DFT results

aqueous [Hf(NO2)(OH)3(H2O)2] (distorted octahedral, singlet, ligand bound by 1 O; ligand, in any protonation state: nitrite) was studied in B3LYP-D4/C-PCM with no outer waters, where its bond length from Hf to the ligand's O equals 2.280 Å, its shortest bond length from Hf to hydroxide equals 1.993 Å, its longest bond length from Hf to hydroxide equals 1.999 Å, its shortest bond length from Hf to water equals 2.279 Å and its longest bond length from Hf to water equals 2.329 Å.